DFT results

Calculations on Sb-for-W substitution in a freestanding 2H-phase WS2 monolayer with HSE06 (remark: such sites, shapes and spins missed their lab check) yield a total spin moment, charge state +1 of 2 Bohr magnetons, a Sb–S bond length to the nearest neighbor (q = +1) of 2.49 Å, a Bader charge of the Sb atom in charge state +1 of 1.59 e, a total spin moment, charge state 0 of 1 Bohr magnetons, a Sb–S bond length to the nearest neighbor (q = 0) of 2.48 Å and a Bader charge of the Sb atom in charge state 0 of 1.56 e.
With HSE06, we obtain for an O vacancy near the interface of HfO2/SiO2 on the Si(110) substrate (1.0 Å into the amorphous SiO2 from interface 2, the first interface of SiO2 with HfO2, at a site bonded to 2 Hf + 1 Si) (remark: one site in one model) a net spin moment, q = +2 of 0.00 Bohr magnetons and a shortest Si-Hf internuclear distance across the vacancy with the defect in charge state +2 of 2.94 Å.
With HSE06, we obtain for a Si dangling bond (backed by two Si and one O) near the interface of SiO2 on Si(001) under 1.5% biaxial tension (d_int = 0.8 Å (in Si, from interface #2)) (remark: one site in one model) a net spin moment, q = -1 of 0.00 Bohr magnetons, a shortest interatomic distance from the Si atom to a bonded neighbour, O, charge state -1 of 1.681 Å and an IAO atomic charge of Si for the defect in charge state -1 of 0.28 e.
With HSE06, we obtain for Ga on As's site near the interface of pseudomorphic Al0.25Ga0.75As on GaAs(001) (4.9 Å deep in Al0.25Ga0.75As from interface 1, site coordinated by 1 Al and 3 Ga) (remark: one site in one model) a net spin moment, q = +1 of 1 Bohr magnetons, a distance from the Ga atom to its nearest bonded neighbour, Ga, charge state +1 of 2.39 Å, an IAO atomic charge of Ga for the defect in charge state +1 of -0.11 e and a largest atomic Hirshfeld spin population, on Ga, charge state +1 of 0.28 Bohr magnetons.
With HSE06, we obtain for O vacancy near the amorphous HfO2/amorphous InGaZnO4 interface (z = 0.0 Å into a-HfO2 (z = 0 at interface 1), bonding neighbors: 2 Hf, 1 In, 1 Zn) (remark: one site in one model) a net spin moment, q = 0 of 0.00 Bohr magnetons and a shortest Zn-Hf internuclear distance across the vacancy with the defect in charge state 0 of 3.10 Å.
With HSE06, we obtain for an O vacancy with added N near the interface of amorphous HfO2 on amorphous In3GaZn2O8 (2.9 Å into the amorphous In3GaZn2O8 from interface 1) (remark: one site in one model) a net spin moment, q = -1 of 0.00 Bohr magnetons, a shortest interatomic distance from the N atom to a bonded neighbour, Ga, charge state -1 of 1.925 Å and an IAO atomic charge of N for the defect in charge state -1 of -0.94 e.
Calculations on a Si vacancy near the SiO2/4H-SiC interface, with SiO2 on both polar faces (4H-SiC(000-1)/SiO2, C face, interface 2, 6.4 Å inside the SiC, site coordination 4 C) with HSE06 (remark: one site in one model) yield a net spin moment, q = -1 of 3 Bohr magnetons, a shortest C···C separation across the vacancy, charge state -1 of 3.31 Å and a largest atomic Hirshfeld spin population, on C, charge state -1 of 0.49 Bohr magnetons.
Calculations on Rh on Pd's site in free-standing monolayer PdSe2 (pentagonal) with HSE06 (remark: such sites, shapes and spins missed their lab check) yield a total spin moment, charge state 0 of 1 Bohr magnetons, a Rh–Se bond length to the nearest neighbor (q = 0) of 2.45 Å, a Bader charge of the Rh atom in charge state 0 of 0.35 e, a total spin moment, charge state -1 of 0.0 Bohr magnetons, a Rh–Se bond length to the nearest neighbor (q = -1) of 2.39 Å and a Bader charge of the Rh atom in charge state -1 of 0.05 e.